Simulation summary

HSE06@PBE predicts that a 2D sheet of GeBi<sub>2</sub>Te<sub>4</sub> (remark: doubtful) has a VBM depth below vacuum of 4.84 eV. DFT (LDA) predicts that a 2D sheet of rhombohedral ordered AlTe<sub>0.5</sub>Se<sub>0.5</sub> (R3m) (3 layers) has a VBM depth below vacuum of 5.19 eV.